| Compound | Symmetry | System | Method | Remark | Result |
|---|---|---|---|---|---|
| CrRh2 | P63/mmc | - | r2SCAN+rVV10 | - | density of states within about 0.2 eV of the Fermi energy 0.734 states/eV per atom |
| monoclinic Mg-Y-Ag compound Mg5YAg6 | P2/m | (001) slab, 7.1 Å film | HSE06 | doubtful | density of states within about 0.2 eV of the Fermi energy 0.499 states/eV per atom |
| orthorhombic Sr-Ag-Ga compound Sr2AgGa | Amm2 | - | r2SCAN | - | density of states within about 0.2 eV of the Fermi energy 0.774 states/eV per atom; average Fermi velocity 4.180 10⁵ m/s |
| rhombohedral Pt-Au compound PtAu3 | R-3m | (11-20) slab, 8.5 Å film | v2-sregTM | doubtful | density of states within about 0.2 eV of the Fermi energy 0.480 states/eV per atom |
| NiAgCu2 | I4/mmm | (100) surface, 5.6 Å film | HISS | doubtful | density of states within about 0.2 eV of the Fermi energy 0.232 states/eV per atom |
| MgAu8Al2 | C2/m | (110) surface, 7.7 Å film | SCAN+rVV10 | doubtful | density of states within about 0.2 eV of the Fermi energy 0.285 states/eV per atom |
| monoclinic Ta-Nb compound TaNb10 | C2/m | (100) slab, 16.2 Å film | r2SCAN | - | density of states within about 0.2 eV of the Fermi energy 1.300 states/eV per atom |
| ScPt2Si | Cmcm | (110) surface, 10.3 Å film | mBEEF | - | density of states within about 0.2 eV of the Fermi energy 0.362 states/eV per atom |
| monoclinic Co-Pd-Ni compound Co3PdNi6 | P2_1/m | (010) slab, 5.2 Å film | r2SCAN | - | density of states within about 0.2 eV of the Fermi energy 1.111 states/eV per atom; near-EF spin polarization -65.65 %; maximum atom-resolved spin moment 2.137 Bohr magnetons |
| Zr-Ga compound Zr5Ga3 | - | (101) film, about 7 Å thick, with Si for the outermost Ga | PBEsol | - | density of states within about 0.2 eV of the Fermi energy 1.135 states/eV per atom |
| rhombohedral ordered Hf0.5Ti0.5N | R-3m | (11-20) slab, 9.3 Å film | HSE06 | - | density of states within about 0.2 eV of the Fermi energy 0.311 states/eV per atom |
| BaCa4Zn | P4/mmm | (110) surface, 10.8 Å film | r2SCAN+SOC | doubtful | density of states within about 0.2 eV of the Fermi energy 1.211 states/eV per atom |
| rhombohedral Y-Pt-Al compound YPt2Al | R-3m | - | HSE06 | - | density of states within about 0.2 eV of the Fermi energy 0.419 states/eV per atom; average Fermi velocity 7.388 10⁵ m/s |
| monoclinic ordered InSbS1.5Te1.5 | Pm | sheet, 2 layers | r2SCAN+D3(BJ) | - | density of states within about 0.2 eV of the Fermi energy 0.179 states/eV per atom |
| tetragonal Sc2HfGe2 (scandium hafnium germanide) | P4/mbm | (100) slab, 14.2 Å film | HSE06 | - | density of states within about 0.2 eV of the Fermi energy 0.765 states/eV per atom |
| rhombohedral Ba-Rh-Pt-Ga compound BaRhPt2Ga4 | R-3m | (10-10) slab, 6.1 Å film | BEEF-vdW | - | density of states within about 0.2 eV of the Fermi energy 0.619 states/eV per atom |
| Sr2PtSn6 | P-3m1 | (0001) surface, 6.0 Å film | HSE06 | doubtful | density of states within about 0.2 eV of the Fermi energy 0.541 states/eV per atom |
| monoclinic RuCuO4 (ruthenium copper oxide) | P2_1/c | (010) slab, 8.7 Å film | HSE06 | - | density of states within about 0.2 eV of the Fermi energy 0.247 states/eV per atom |
| monoclinic Mo-Ru-Ni compound MoRuNi | P2_1/m | (010) slab, 10.6 Å film | r2SCAN | - | density of states within about 0.2 eV of the Fermi energy 1.008 states/eV per atom |
| tetragonal Ca-Pd-In compound Ca2PdIn | P4/mmm | (110) slab, 7.4 Å film | LDA | - | density of states within about 0.2 eV of the Fermi energy 0.781 states/eV per atom |
| cubic Ta4InSe4S4 | F-43m | (001) slab, 10.4 Å film | r2SCAN | - | density of states within about 0.2 eV of the Fermi energy 0.330 states/eV per atom |
| tetragonal LaCoGe3 (lanthanum cobalt germanide) | I4mm | (100) slab, 4.3 Å film | PBEsol | - | density of states within about 0.2 eV of the Fermi energy 0.974 states/eV per atom |
| rhombohedral NaDySe2 (sodium dysprosium selenide) | R-3m | - | PBEsol | - | density of states within about 0.2 eV of the Fermi energy 1.502 states/eV per atom; average Fermi velocity 0.461 10⁵ m/s; near-EF spin polarization -99.38 %; maximum atom-resolved spin moment 4.799 Bohr magnetons |
| tetragonal Ba-La-Au compound Ba2LaAu | P4mm | - | WC | - | density of states within about 0.2 eV of the Fermi energy 1.250 states/eV per atom; average Fermi velocity 2.587 10⁵ m/s |